Simulation summary

SrRh<sub>4</sub>P<sub>3</sub> [P4/mmm, tetragonal], substitutional Se impurity at the P site (4-fold site), substitution level 1/12 / PET-OMat-S (machine-learned potential) / substitutional energy 0.8 eV
TiNb2TaC4 [P4/mmm], neutral C vacancy (next to 4 Nb and 2 Ta), 32-atom cell / vdW-DF3-opt1 / density of states N(E) averaged over approximately E<sub>F</sub> ± 0.4 eV 0.335 states/eV per atom
Co<sub>4</sub>GaSe<sub>8</sub> [F-43m, cubic], (001) surface plane, 10.0-Å-thick slab / HSE06 hybrid DFT / work function 5.8 eV
Sc3As2S [P-3m1] / GGA-PBEsol / lowest Γ-point phonon frequency excluding acoustic modes (imaginary reported as negative) 123.7 cm-1
RhSbSe<sub>4</sub>, substitutional P impurity at the Se site (next to 1 Rh and 2 Sb) in a sheet, substitution level 1/24 / WC / CBM depth below vacuum 5.4 eV
α-Ga<sub>2</sub>O<sub>3</sub> [R-3c, rhombohedral], (0001) surface plane, 4.5-Å-thick slab / r2SCAN meta-GGA / VBM depth below vacuum 6.3 eV
LaRuRhAs<sub>2</sub> [I-4m2, tetragonal], neutral interstitial H atom, 25-atom cell, μ<sub>i</sub> = μ<sub>i</sub>(pure element) / r2SCAN meta-GGA / defect formation enthalpy ΔH<sub>f</sub> 0.4 eV
NiCr<sub>2</sub>Te<sub>4</sub> [I4<sub>1</sub>/amd, tetragonal], substitutional Mn impurity at the Cr site, substitution level 1/8 / vdW-DF2 / density of states N(E) averaged over approximately E<sub>F</sub> ± 0.4 eV 0.548 states/eV per atom / electron spin polarization in an energy window around E<sub>F</sub> 18.74 % / total spin moment per cell 20.81 μ_B / maximum site-projected spin moment 3.266 μ_B
In<sub>2</sub>Si<sub>2</sub>O<sub>7</sub> [C2/m, monoclinic], substitutional Te impurity at the In site, substitution level 1/10 / r2SCAN meta-GGA / a 6.731 angstrom / b 8.667 angstrom / lattice parameter c 4.680 angstrom / relative change in volume per atom 0.876 %
Ta5W3 [P4/mmm], Sc substituting for Ta (site 3 of 3), 1 in 20 / GGA-PBEsol / density of states N(E) averaged over approximately E<sub>F</sub> ± 0.4 eV 0.951 states/eV per atom
MgLaRu<sub>2</sub>Ge<sub>2</sub> [P4mm, tetragonal], substitutional Ni impurity at the Ru site, substitution level 1/8 / HSE06 hybrid DFT / density of states N(E) averaged over approximately E<sub>F</sub> ± 0.4 eV 0.342 states/eV per atom
AgCrTe<sub>2</sub> [R-3m, rhombohedral] / WC / theoretical E<sub>g</sub> 0.0 eV